formula  space group  system  method  remark  result
ordered GaTe₀.₂₅Se₀.₂₅S₀.₅  -  sheet  PET-MAD-S 1.6+D3(BJ) (machine-learned potential)  -  maximum zone-centre vibrational frequency of the computational cell 341.1 cm^-1; mixing enthalpy ΔH_mix with respect to Ga₂SeS and Ga₂TeS in the same 2D structure 9.195 meV per atom
MoAl₂Cu₃ intermetallic  C2  -  PET-OMat-S (machine-learned potential)  -  maximum zone-centre vibrational frequency of the computational cell 374.9 cm^-1
Pb₄S₃Se₂Sr  Immm  -  PET-OMat-S (machine-learned potential)  -  maximum zone-centre vibrational frequency of the computational cell 212.4 cm^-1; ΔE_mix vs. Immm SrPb₄Se₅ and Immm SrPb₄S₅ 13.86 meV per atom
ordered YGa₁.₅Sc₀.₅N₃  C2  -  PET-MAD-S 1.6 (machine-learned potential)  -  maximum zone-centre vibrational frequency of the computational cell 670.6 cm^-1
BiLaO₂Te  P2₁/m  -  PBEsol  -  maximum zone-centre vibrational frequency of the computational cell 436.6 cm^-1
Ag₂In₂O₃S  Pm  -  PBEsol  -  maximum zone-centre vibrational frequency of the computational cell 504.9 cm^-1
ordered Ba₀.₅Sr₀.₅RuO₃  Imm2  -  MACE-MPA-0 (machine-learned potential)  -  maximum zone-centre vibrational frequency of the computational cell 568.2 cm^-1
Rb2WClI4Br  I4mm  -  PET-MAD-S 1.6 (machine-learned potential)  -  maximum zone-centre vibrational frequency of the computational cell 313.9 cm^-1
NiPO4  I41md  -  PBEsol  -  maximum zone-centre vibrational frequency of the computational cell 868.0 cm^-1; max. atomic spin moment ms 0.810 μ_B
BrCl₅Rb₂Sn  I4mm  -  r2SCAN  -  maximum zone-centre vibrational frequency of the computational cell 303.1 cm^-1; ΔE_mix vs. Fm-3m Rb₂SnBr₆ and Fm-3m Rb₂SnCl₆ 3.310 meV per atom
TiVMo₂Pd₂ intermetallic  Imma  -  SevenNet-0 (machine-learned potential)  -  maximum zone-centre vibrational frequency of the computational cell 230.0 cm^-1; ΔE_mix vs. P4/nmm VMoPd and P4/nmm TiMoPd -13.11 meV per atom
LaLuCu2O6  R32  -  SevenNet-0 (machine-learned potential)  -  maximum zone-centre vibrational frequency of the computational cell 528.0 cm^-1
Ti₂SnS₆ (titanium tin sulfide)  P-31m  -  r2SCAN+D3(BJ)  -  maximum zone-centre vibrational frequency of the computational cell 371.7 cm^-1; ΔE_mix vs. P-3m1 SnS₂ and P-3m1 TiS₂ 70.52 meV per atom
Sr₃Cu₂AgZn₃ intermetallic  P-62c  -  PET-OMat-S (machine-learned potential)  -  maximum zone-centre vibrational frequency of the computational cell 157.7 cm^-1
ordered MgHf₁.₅Ti₀.₅O₅  Cm  -  SevenNet-0 (machine-learned potential)  -  maximum zone-centre vibrational frequency of the computational cell 700.7 cm^-1; ΔE_mix vs. Cmcm MgTi₂O₅ and Cmcm MgHf₂O₅ 9.776 meV per atom
TaRhCu₄ intermetallic  F-43m  -  HSE06  -  maximum zone-centre vibrational frequency of the computational cell 384.8 cm^-1; VRH Poisson's ratio 0.338; speed of sound (longitudinal, polycrystalline) 5.045 km s⁻¹; polycrystalline transverse sound velocity 2.498 km s⁻¹; θD from the mean sound velocity 357.7 K
Ca₂MgIn₃Zn₈ intermetallic  P-4m2  -  PET-MAD-S 1.6 (machine-learned potential)  -  maximum zone-centre vibrational frequency of the computational cell 302.6 cm^-1
Lu4SnGeTe2  I-4  -  PBEsol  -  maximum zone-centre vibrational frequency of the computational cell 203.2 cm^-1
Pt8Cu3Ag  P-4m2  -  PBEsol  -  maximum zone-centre vibrational frequency of the computational cell 296.9 cm^-1
Pb₆S₂SeTe₃  Pmmm  -  LDA  -  maximum zone-centre vibrational frequency of the computational cell 202.4 cm^-1
Ru3Ga  P63/mmc  -  PET-OMAD-S (machine-learned potential)  -  maximum zone-centre vibrational frequency of the computational cell 255.0 cm^-1
BaSnO₂ (barium tin oxide)  Pmmn  -  MACE-MPA-0 (machine-learned potential)  -  maximum zone-centre vibrational frequency of the computational cell 621.4 cm^-1
BaSrCaTaO6  Cm  -  SevenNet-0 (machine-learned potential)  -  maximum zone-centre vibrational frequency of the computational cell 708.1 cm^-1
Li4Pb2SnGeS4Se4  P2  -  PET-OMat-S (machine-learned potential)  -  maximum zone-centre vibrational frequency of the computational cell 370.9 cm^-1
AlGaIrMn₂PtRh₂  I2₁2₁2₁  -  SevenNet-0 (machine-learned potential)  -  maximum zone-centre vibrational frequency of the computational cell 261.1 cm^-1; ΔE_mix vs. P-4m2 Mn₂IrRh₂PtAl₂ and P-4m2 Mn₂IrRh₂PtGa₂ -1.352 meV per atom
BaSrPbS₄ (barium strontium lead sulfide)  P2₁/m  -  PET-OMat-S (machine-learned potential)  -  maximum zone-centre vibrational frequency of the computational cell 335.2 cm^-1
TaNb₂VS₁₀ (tantalum niobium vanadium sulfide)  Pm  -  PET-MAD-S 1.6+D3(BJ) (machine-learned potential)  -  maximum zone-centre vibrational frequency of the computational cell 605.0 cm^-1
BaCa3Zr2Ti2O12  R3m  -  SevenNet-l3i5 (machine-learned potential)  -  maximum zone-centre vibrational frequency of the computational cell 860.7 cm^-1
TaNbSbO7F  Amm2  -  SevenNet-0+D3(BJ) (machine-learned potential)  -  maximum zone-centre vibrational frequency of the computational cell 819.9 cm^-1
ZnTaVO₆ (zinc tantalum vanadium oxide)  Cm  -  PET-OMat-S (machine-learned potential)  -  maximum zone-centre vibrational frequency of the computational cell 918.0 cm^-1
Ba4TiSn3S12  I4mm  -  SevenNet-l3i5 (machine-learned potential)  -  maximum zone-centre vibrational frequency of the computational cell 417.1 cm^-1
La₄FeNiO₈ (lanthanum iron nickel oxide)  C2/m  -  PET-OMat-S (machine-learned potential)  doubtful: it relaxed to a cell whose proportions differ from the given one's by over 8%  maximum zone-centre vibrational frequency of the computational cell 621.2 cm^-1; ΔE_mix vs. Cmce La₂NiO₄ and Cmce La₂FeO₄ -14.06 meV per atom